Simulation summary

At the hybrid DFT (HSE06) level, Be3ZnSe4 (#38) shows a volume per atom of 18.5 Å^3/atom. According to hybrid DFT (HSE06), NbW4Mo (C2/m) (-3% uniaxial strain along [010]) has a volume per atom of 15.8 Å^3/atom.